α-aluminum oxide, tungsten interstitial (W$_{i}$), in its lowest form at each charge | DFT-r2SCAN (remark: the same atoms are lower as another defect; a doubtful state; not checked against measurements) | transition level above valence band (+4/+2) 2.57 eV | pressure coefficient of the transition level's height above the valence band (+4/+2) -13 meV/GPa | pressure coefficient of the transition level's depth below the conduction band (+4/+2) 63 meV/GPa
W native oxide, modeled as a-WO$_3$ with 4.1 OH/nm², reaction O-H* + MoO2Cl2 → O-MoO2Cl* + HCl at a full inhibitor layer of acetic acid (bound by AcOH + OH* → C2H3O2* + H2O; 3.4 per nm²), 1.46 nm² cell | r2SCAN+rVV10 (remark: an unconfirmed saddle; one patch of a glass that a learned potential made) | reacting H-Cl distance at the transition state 1.40 Å | reacting Mo-O distance at the transition state 2.63 Å | reacting O-H distance at the transition state 1.41 Å | reacting Mo-Cl distance at the transition state 2.80 Å
Si–O scission (cluster: Si(CH$_3$)(OH)$_2$-OSiH$_3$, model for: low-k SiCOH, etchant: aq. F⁻), 3 further explicit waters, etchant at 1 mol/L, associative path | ωB97M-V/C-PCM//B3LYP-D4 (remark: this method missed its lab check) | Gibbs energy of the reactant complex relative to the separated reactants (25 °C) 13.5 kJ/mol | Gibbs energy of the first transition state relative to the separated reactants (Si-F forms, 25 °C) 54.7 kJ/mol | Gibbs energy of the intermediate relative to the separated reactants (adduct, 25 °C) 38.5 kJ/mol | Gibbs energy of the second transition state relative to the separated reactants (Si-O breaks, 25 °C) 60.1 kJ/mol | Gibbs energy of the product complex relative to the separated reactants (25 °C) 27.0 kJ/mol
dissociation of gaseous Co(CO)(NO)(N2) into Co(NO)(N2) and CO | r2SCAN-D4//ωB97X-D3(BJ) (remark: not checked against measurements) | bond dissociation energy at 0 K 1.91 eV
gas-phase reaction ZrCl3(NMe2) → ZrCl3 + NMe2 | CCSD(T)//PBE0-D3(BJ) (remark: not checked against measurements) | bond dissociation enthalpy at 298 K 383.4 kJ/mol
tetragonal P42/nmc phase of HfO$_2$ with P substituting on 12.5% of the cation sublattice, charge-balanced by vacancies on 3.12% of the cation sites, stress-free, one quasi-random Hf27P4O64 cell | r2SCAN+rVV10 (remark: the tetragonal cell is distorted, and is tetragonal only on average) | mean Born effective charge of P 4.13 e | mean Born effective charge of Hf 5.15 e | mean Born effective charge of O -2.43 e
scission of RhCl* into Rh* and Cl* on a RhAl(110) surface exposing both Al and Rh | harmonic transition-state theory on rev-vdW-DF2 (remark: this method missed its lab check on barriers) | log10 of the forward rate constant in s⁻¹ (200 °C) 11.4 | log10 of the forward rate constant in s⁻¹ (300 °C) 11.6 | log10 of the forward rate constant in s⁻¹ (400 °C) 11.8 | log10 of the backward rate constant in s⁻¹ (300 °C, per site at unit coverages) 11.0
Cu(100) bearing 1.0 terrace Br per nm², etch step *CuBr + *Br → CuBr2(g) (the Cu is an adatom, and takes Br from the terrace), 1.01 nm² cell | transition-state theory on RPBE//r2SCAN+rVV10 (remark: not checked against measurements; a higher saddle may lie on the way; the products lie above the transition state) | log10 of the rate constant of crossing the barrier in s⁻¹ (25 °C) 10.0 | log10 of the rate constant of crossing the barrier in s⁻¹ (250 °C) 11.0 | log10 of the rate constant of crossing the barrier in s⁻¹ (600 °C) 11.5
reaction of NH$_2$OH, via its O atom, with the SiO$_2$ cluster model Si(OSiH$_3$)$_2$(OH)-OSiH$_3$ that breaks the Si–O bond in aqueous solution, 3 further explicit waters, etchant at 1 mol/L, associative path | ωB97M-V/C-PCM//B3LYP-D4 (remark: this method missed its lab check; in ωB97M-V/SMD it lies below a neighboring minimum, so is no barrier from that side) | Gibbs energy of the second transition state relative to the separated reactants (H transfer, 25 °C) 92.9 kJ/mol | Gibbs energy of the third transition state relative to the separated reactants (Si-O breaks, 25 °C) 89.1 kJ/mol
slab model of the monoclinic ZrO$_2$ (110) surface (P21/c, free-standing, 8 cation layers), at -1.5% biaxial strain, bare | r2SCAN+rVV10 (remark: not checked against measurements) | spacing between cation layers 1 and 2 (counted from the surface, mean of both faces) 1.317 Å | spacing between cation layers 2 and 3 (counted from the surface, mean of both faces) 2.272 Å | spacing between cation layers 3 and 4 (counted from the surface, mean of both faces) 1.480 Å | spacing between cation layers 4 and 5 (counted from the surface, mean of both faces) 2.180 Å
hydroxylated rutile SnO2(110), with 4.7 terminal OH and 4.7 bridging OH per nm², C atom (in C3H9Si; bonded to 3 H and Si; one of 3 alike) of the adsorbed product of the step O-H* + SiMe3(NMe2) → O-SiMe3* + HNMe2, coverage 0.78 per nm² | HSE06 ΔSCF on r2SCAN+rVV10 geometries (remark: not checked against measurements; the product may have lower forms) | core-level C 1s binding-energy shift (relative to C bonded to 3 H and Si in gaseous SiMe3(NMe2)) -0.75 eV
otherwise H-terminated Ge(001)-(2×1), reaction H* + Cl* → HCl(g) (recombinative desorption) at the two atoms of one dimer (Ge-H and Sn-Cl), 2.56 nm² cell | r2SCAN+rVV10 (remark: this method missed its lab check on barriers) | activation barrier 1.70 eV | reverse barrier (from the adsorbed products) 0.02 eV | overall barrier (largest rise from any state to a later one, desorption included) 1.96 eV
amorphous In-Ga-Zn oxide (In:Ga:Zn = 1:1:2), Zn atom (bonded to 4 O; 3.56 Å from the defect) at an O vacancy (charge +2; the missing O was bonded to 1 Ga and 2 Zn; nearest metals Zn at 2.4 Å, Zn at 2.5 Å, Ga at 3.0 Å, Zn at 3.6 Å and Zn at 3.6 Å) | DFT-r2SCAN (remark: not checked against measurements; a learned potential made the glass; without the cell's charged background, about 0.2 eV higher per unit of positive charge; with the core hole its sign may differ) | initial-state Zn 1s binding-energy shift (relative to its element's mean in the defect-free film) -0.06 eV | initial-state Zn 1s binding-energy shift (relative to the same atom without the defect) 0.05 eV
freestanding (011)-oriented Hf$_{0.5}$Zr$_{0.5}$O$_2$ thin film 8 cation layers thick, cut from the ferroelectric orthorhombic Pca2_1 phase, polar axis c, Hf and Zr in alternate planes, with 1 × (OH⁻ added on the positive face and H⁺ added on the negative face) per 37 Å² cell | r2SCAN+rVV10 (remark: not checked against measurements) | effective coordination number in cation layer 1 (counted from the polarization's positive face) 5.6 | effective coordination number in cation layer 2 (counted from the polarization's positive face) 6.5 | effective coordination number in cation layer 3 (counted from the polarization's positive face) 6.8 | effective coordination number in cation layer 4 (counted from the polarization's positive face) 6.7 | effective coordination number in cation layer 5 (counted from the polarization's positive face) 6.7 | effective coordination number in cation layer 6 (counted from the polarization's positive face) 6.7
NiSi$_2$ (nickel disilicide) in Fm$\bar{3}$m, no. 225, off-center N_Si | DFT-r2SCAN (remark: not checked against measurements; the real crystal may never be dilute in its defects; a host atom left its site as it relaxed) | formation energy relative to that of N's most stable site (extreme Ni-rich limit, where a native defect costs no energy) 0.35 eV | formation energy relative to that of N's most stable site (extreme Si-rich limit, where a native defect costs no energy) 2.28 eV | formation energy relative to that of N's most stable site (chemical potentials midway between their two extremes) 1.16 eV
AlN(0001) with 0.75 ML NH$_2$ + 0.25 ML NH$_3$ on the surface Al atoms, reaction Mo(PhEt)2 → Mo(PhEt)* + PhEt (Mo(PhEt)2 = bis(ethylbenzene)molybdenum), 1.00 nm² cell, gas at 10 Pa | transition-state theory on optB88-vdW//r2SCAN+rVV10 (remark: r2SCAN+rVV10 missed its lab check on sticking probabilities; a lower path may exist; a structure isn't fully relaxed; from a constrained structure, not a true saddle; the polar slab has an unscreened field; with estimated vibrations) | log10 of the net rate per site in s⁻¹, ignoring competing reactions (150 °C) -7.9 | log10 of the net rate per site in s⁻¹, ignoring competing reactions (250 °C) -7.0 | log10 of the net rate per site in s⁻¹, ignoring competing reactions (350 °C) -6.3 | log10 of the net rate per site in s⁻¹, ignoring competing reactions (450 °C) -5.8
initially bare Si0.5Ge0.5(100), with buckled dimers (p(2×2)), after adsorbing 6.5 HF per nm², 1.23 nm² cell | r2SCAN+rVV10 (remark: a rebuilt layer, which a real surface needn't reach; one random arrangement of the alloy) | mean Bader charge (added H bonded to 1 Ge) -0.27 e | mean H-Ge bond length (added H bonded to 1 Ge) 1.527 Å
low-density amorphous structure of InGaZnO$_4$ at 5.53 grams per cubic centimetre, O atom (neighbours Ga at 1.84 Å (which has 4 O), In at 2.16 Å (6 O), Zn at 2.19 Å (5 O), In at 2.32 Å (6 O)), defect-free, quenched sample 2, 1 eV broadening, energy scale calibrated to ZnO's measured peak | LAK with a full core hole on r2SCAN geometries (remark: such values missed their lab check; a learned potential made the glass) | onset of the O K-edge absorption (where the cross-section reaches 0.25 Mb) 531.90 eV | centroid of the O K-edge absorption (over 528 to 548 eV) 538.12 eV | peak energy of the O K-edge absorption (1st of 2 peaks) 534.8 eV | peak energy of the O K-edge absorption (2nd of 2 peaks) 537.7 eV
gas-phase dissociative electron attachment e⁻ + IrCp(NCMe) → IrCp⁻ + MeCN, NCMe: acetonitrile | ωB97M-V//ωB97X-D3(BJ) (remark: not checked against measurements) | thermochemical threshold energy at 0 K 0.60 eV
CH$_2$C(C)C + O → CHC(C)C + OH reaction with all species adsorbed on Ru(10$\bar{1}$5) | harmonic transition-state theory on r2SCAN+rVV10//rev-vdW-DF2 (remark: the same calculation in rev-vdW-DF2 missed its lab check on barriers) | log10 of the forward rate constant in s⁻¹ (200 °C, per site at unit coverages) -8.6 | log10 of the forward rate constant in s⁻¹ (300 °C, per site at unit coverages) -4.8 | log10 of the forward rate constant in s⁻¹ (400 °C, per site at unit coverages) -2.2 | log10 of the backward rate constant in s⁻¹ (300 °C, per site at unit coverages) 3.4
ZrSiO$_4$ (zirconium silicate) in I4$_1$/amd, no. 141, oxygen monovacancy (V$_{O}$), charge -1, spin 1/2, about Cs symmetry, nucleus: Zr with 7 O at 2.11 to 2.29 Å, 3.56 Å from the atom with the most spin | PBEsol on HSE06 geometries (remark: not checked against measurements) | quadrupole coupling eQVzz/h of ⁹¹Zr -35.6 MHz
the gas-phase dissociation ZrCl2(OH)2⁺ → ZrCl2(OH)⁺ + OH | ωB97M-V//ωB97X-D3(BJ) (remark: not checked against measurements) | dissociation energy at 0 K 2.26 eV
4H-silicon carbide in P6$_3$mc, no. 186, yttrium-on-carbon substitution (Y$_{C}$), 4H polytype, quasi-cubic (k) C site, charge +2, 1 unpaired electron, Y relaxed off the site, no free-carrier scattering, averaged over directions | HSE06 (partly with r2SCAN force constants) + T-matrix and Boltzmann transport (remark: the same calculation in r2SCAN missed its lab check on dopants that give free carriers; the defect's scattering is probably a little low; leaves out scattering by the defect's spin or reorientation; from a small supercell, whose images affect the defect strongly) | lattice thermal conductivity at 300 K (1e17 defects/cm³) 466 W/(m K) | lattice thermal conductivity at 300 K (1e18 defects/cm³) 429 W/(m K) | lattice thermal conductivity at 300 K (1e19 defects/cm³) 283 W/(m K) | lattice thermal conductivity at 300 K (1e20 defects/cm³) 114 W/(m K)
splitting of surface-bound MoO$_2$N into surface-bound MoO$_2$ and one nitrogen adatom on the (001) face of beta-Mo$_2$N terminated by molybdenum and nitrogen | RPBE//rev-vdW-DF2 | activation barrier from the adsorbed reactant 0.94 eV